DFT results

Calculations on Fe2Co3Pt2 [C2/m] with r²SCAN yield a per-atom electron population of the occupied Fe(3d) states of 6.6, a normalized first moment of the occupied Fe 3d projected density of states about EF of -3.30 eV, a per-atom electron population of the occupied Co(3d) states of 7.7, a normalized first moment of the occupied Co 3d projected density of states about EF of -2.71 eV, a per-atom electron population of the occupied Pt(5d) states of 9.1 and a normalized first moment of the occupied Pt 5d projected density of states about EF of -3.90 eV.

With r²SCAN+U shifted to the HSE06 gap, we obtain for WInNaF6 [P-31c] a refractive index in the long-wavelength limit of 1.64, an ε∞ of 2.68, a RI at 589 nm of 1.68, a birefringence in the long-wavelength limit of 0.011, a refractive-index anisotropy at 589 nm of 0.009 and a direct absorption edge (α = 1 μm⁻¹) of 3.21 eV.